DFT results

r2SCAN gives the 96 O atoms in InGaZnO4 (amorphous) (defect-free, quenched sample 5) (remark: such values missed their lab check; a learned potential made the glass) a mean size of the quadrupole coupling C_Q of ¹⁷O (over all) of 3.53 MHz, a mean size of the quadrupole coupling C_Q of ¹⁷O (over the 43 bonded to 3 metals) of 4.73 MHz and a mean size of the quadrupole coupling C_Q of ¹⁷O (over the 53 bonded to 4 metals) of 2.56 MHz.